Simulation summary

When SiCl3CH3* decomposition to SiCl2CH3* + Cl* on the Si termination of C49-TiSi2(021) in the a < c < b cell setting is calculated with rev-vdW-DF2 (remark: this method missed its lab check), the reaction barrier measured from the adsorbed reactant is 0.70 eV and the apparent activation barrier, referenced to the gas-phase reactant is 0.31 eV.
When the dissociation of Ru(acac)2* into Ru(acac)* and acac* on the Ru(0001) surface (acac: acetylacetonate) is calculated with optB88-vdW//rev-vdW-DF2 (remark: the same calculation in rev-vdW-DF2 missed its lab check), the reaction barrier measured from the adsorbed reactant is 0.77 eV.
We ran optB88-vdW//rev-vdW-DF2 on the transfer of one hydrogen atom from HCOOH* to the surface, leaving HCOO*, on Mo(110) initially covered with 2.3 Cp rings/nm² (A = 1.75 nm²) (remark: the same calculation in rev-vdW-DF2 missed its lab check on clean surfaces' barriers) and found that its reaction barrier measured from the adsorbed reactant is 0.53 eV and its activation energy of the reverse reaction from the separately adsorbed products is 1.83 eV.
We ran r2SCAN+rVV10//rev-vdW-DF2 on the reaction Rh(acac)3* → Rh(acac)2* + acac* on Rh(111) precovered with 10.2 Si per nm² (1.57 nm² cell, acac: acetylacetonate) (remark: the same calculation in rev-vdW-DF2 missed its lab check on clean surfaces' barriers; the saddle is mainly another motion than the bond's breaking; the slab's lower magnetic state isn't used) and found that its reaction barrier measured from the adsorbed reactant is 0.47 eV and its apparent activation barrier, referenced to the gas-phase reactant is -2.15 eV.
When IrF* dissociation to Ir* and F* on the Ir(211) surface is calculated with rev-vdW-DF2 (remark: this method missed its lab check), the reaction barrier measured from the adsorbed reactant is 0.82 eV.
When splitting of chemisorbed MoO2 into adsorbed MoO and an oxygen adatom on Si-terminated MoSi2(112) with the tetragonal structure is calculated with optB88-vdW//rev-vdW-DF2 (remark: the same calculation in rev-vdW-DF2 missed its lab check; a much lower path may exist), the reaction barrier measured from the adsorbed reactant is 1.17 eV.
We ran RPBE//rev-vdW-DF2 on CH3CHCH2* dissociation to CH2CHCH2* + H* at the (0001) surface of cobalt and found that its reaction barrier measured from the adsorbed reactant is 0.72 eV and its apparent activation barrier, referenced to the gas-phase reactant is 0.64 eV.
We ran optB88-vdW//rev-vdW-DF2 on dissociation of adsorbed CH3CHCH3 into CH3CCH3* and H* on Si-terminated NiSi2(111) (remark: the same calculation in rev-vdW-DF2 missed its lab check) and found that its reaction barrier measured from the adsorbed reactant is 1.84 eV.
When the reaction SiH3Cl* → SiH2Cl* + H* on Si-terminated ZrSi2(021) (axes c < a < b) is calculated with rev-vdW-DF2 (remark: this method missed its lab check; DFT didn't follow the whole path), the reaction barrier measured from the adsorbed reactant is 0.25 eV and the apparent activation barrier, referenced to the gas-phase reactant is -0.25 eV.
When the reaction Al(CH3CH(CH2)CH3)(acac)* → Al(CH3CH(CH2)CH3)* + acac* on Al-terminated RuAl(100) (acac: acetylacetonate) is calculated with optB88-vdW//rev-vdW-DF2 (remark: the same calculation in rev-vdW-DF2 missed its lab check; DFT didn't follow the whole path), the reaction barrier measured from the adsorbed reactant is 2.21 eV.
We ran rev-vdW-DF2 on the reaction Ni(tmeda)(C2H5)Cl* → Ni(tmeda)(C2H4)Cl* + H* on Al/Ni-terminated NiAl(110) (tmeda: tetramethylethylenediamine) (remark: this method missed its lab check) and found that its reaction barrier measured from the adsorbed reactant is 1.40 eV.